| Formula | Symmetry | System | Functional | Remark | Result |
|---|---|---|---|---|---|
| beta-Si3N4 | P63/m | Sb on N's site, on the N site with 3 Si neighbours at a mean 1.74 Å, net spin 0 μB at charge +2 and 1 μB at charge +1, in a metastable form at charge +2 | DD-r2SCAN | it has rearranged away from the named sites; one charge is never the lowest (negative U) | offset ΔQ of the potential energy curve minima for charge states +2 and +1 2.68 amu^½ Å; maximum ionic displacement between the +2 and +1 charge states 0.20 Å |
| near-interfacial H_i defect in the SiO2-on-Si(001) structure (model #3) | - | z = 5.6 Å into a-SiO2 (z = 0 at interface 1), nearest bonded atoms 1 O at q = +1 and 1 Si at q = -1 | DFT-HSE06 | one site in one model; a metastable level; a lower state of another sort isn't counted; its depth differs with its charge; this method missed its lab check; includes rebonding | total mass-weighted displacement, 0/-1 7.1 amu^½ Å |
| sapphire (Al2O3) | - | Rh interstitial defect, net magnetization 0 μB (q = -1), 1 μB (q = -2) | HISS | the same atoms are lower as another defect | offset ΔQ of the potential energy curve minima for charge states -1 and -2 3.91 amu^½ Å; maximum ionic displacement between the -1 and -2 charge states 0.31 Å |
| monoclinic ZrO2 | - | Cr incorporated on the Zr sublattice, net magnetization 3 μB (q = -1), 4 μB (q = -2) | DFT-r2SCAN | - | offset ΔQ of the potential energy curve minima for charge states -1 and -2 6.11 amu^½ Å; maximum ionic displacement between the -1 and -2 charge states 0.70 Å |
| wurtzite GaN | P63mc | Si on Ga's site next to a vacancy of N, net spin 1 μB at charge +1 and 0 μB at charge 0 | DFT-r2SCAN | the pair isn't bound at some charges | offset ΔQ of the potential energy curve minima for charge states +1 and 0 4.62 amu^½ Å; maximum ionic displacement between the +1 and 0 charge states 0.31 Å |
| alpha-quartz SiO2 | - | Sn incorporated on the Si sublattice, net magnetization 0 μB (q = 0), 1 μB (q = -1) | DD-r2SCAN | the same atoms are lower as another defect | offset ΔQ of the potential energy curve minima for charge states 0 and -1 6.61 amu^½ Å; maximum ionic displacement between the 0 and -1 charge states 0.84 Å |
| monoclinic HfO2 | P21/c | Re on Hf's site, net spin 0 μB at charge +3 and 1 μB at charge +2 | DFT-r2SCAN | - | offset ΔQ of the potential energy curve minima for charge states +3 and +2 1.81 amu^½ Å; maximum ionic displacement between the +3 and +2 charge states 0.11 Å |
| MgO | Fm-3m | P on O's site, net spin 2 μB at charge +1 and 1 μB at charge 0 | DFT-r2SCAN | - | offset ΔQ of the potential energy curve minima for charge states +1 and 0 1.43 amu^½ Å; maximum ionic displacement between the +1 and 0 charge states 0.12 Å |
| 4H-SiC | - | Ga incorporated on the Si sublattice neighboring a vacant C site, Si at the h site, C at the k site, total moment 1 μB for q = 0 and 0 μB for q = -1, metastable geometry for q = 0 | HISS | - | offset ΔQ of the potential energy curve minima for charge states 0 and -1 2.29 amu^½ Å; maximum ionic displacement between the 0 and -1 charge states 0.18 Å |
| diamond (C) | - | substitutional Fe dopant, net magnetization 1 μB (q = +1), 0 μB (q = 0) | DFT-HSE06 | - | offset ΔQ of the potential energy curve minima for charge states +1 and 0 0.19 amu^½ Å; maximum ionic displacement between the +1 and 0 charge states 0.02 Å |
| HfZrO4 | Pc | W on Hf's site, net spin 0 μB at charge +2 and 1 μB at charge +1 | HISS | - | offset ΔQ of the potential energy curve minima for charge states +2 and +1 1.90 amu^½ Å; maximum ionic displacement between the +2 and +1 charge states 0.14 Å |
| H interstitial near the interface between HfO2/SiO2 and Si0.75Ge0.25(001) strained to Si | - | depth 0.4 Å in Si0.75Ge0.25 from interface 4 between its lower (001) face and SiO2, coordinated by 2 Si at q = +1, by 1 Si at q = -1 | DFT-HSE06 | one site in one model; one charge is only metastable; its depth differs with its charge; this method missed its lab check; includes rebonding | total mass-weighted displacement, 0/-1 28.4 amu^½ Å |
| carbon interstitial (C_i) in the vicinity of the SiO2–4H-SiC(1-100) interface | - | defect bonded to 1 O and 1 Si at q = +2 and to 1 O and 2 Si at q = -2, located in amorphous SiO2 5.7 Å from interface 1 | DFT-HSE06 | one site in one model; includes a wider rearrangement of the stack; this method missed its lab check; includes rebonding | total mass-weighted displacement, +2/0 21.4 amu^½ Å |
| O_i point defect near the interface of a-HfO2 on a-InGaZnO4 | - | 1.8 Å into the amorphous HfO2 from interface 1, bonded to 3 Hf at charge +2, bonded to 1 Ga + 2 Hf + 1 In at charge -2 | DFT-HSE06 | one site in one model; a metastable level; the defect moves or rebonds away from this site; its depth differs with its charge; this method missed its lab check; includes rebonding | total mass-weighted displacement, -1/-2 32.1 amu^½ Å |
| near-interface oxygen vacancy in a-SiO2/a-InGaZnO4, structural model 2 | - | site in the amorphous InGaZnO4 film, 4.4 Å off interface 2, bonds to 1 gallium, 1 indium and 1 zinc | DFT-HSE06 | one site in one model; one charge is only metastable; the glass itself may hold the carrier; the defect moves or rebonds away from this site; not converged with the cell's size; a lower structure may be missing; this method missed its lab check; includes rebonding | total mass-weighted displacement, +2/0 30.9 amu^½ Å |
| gallium arsenide (GaAs) | - | Ni incorporated on the Ga sublattice, net magnetization 3 μB (q = 0), 2 μB (q = -1) | DD-r2SCAN | - | offset ΔQ of the potential energy curve minima for charge states 0 and -1 2.37 amu^½ Å; maximum ionic displacement between the 0 and -1 charge states 0.14 Å |